Simulation summary

1. MnSnBr4 [P21212]: r2SCAN+U+rVV10 mass per unit volume 4.50 g/cm3, energy relative to the most stable decomposition products 60 meV atom⁻¹
2. monoclinic Ac2MgFeO6 [C2/m, No. 12]: r2SCAN+U formation energy per atom -2.99 eV atom⁻¹
3. wurtzite-stannite Cu2MnGeS4: r²SCAN theoretical VBM–CBM gap 1.14 eV [experiment: band gap = 1.9 eV]
4. orthorhombic CuMnFeTe3 [Imm2, No. 44]: r²SCAN mass per unit volume 5.52 g/cm3, energy relative to the most stable decomposition products 97 meV atom⁻¹, cohesive energy 3.30 eV atom⁻¹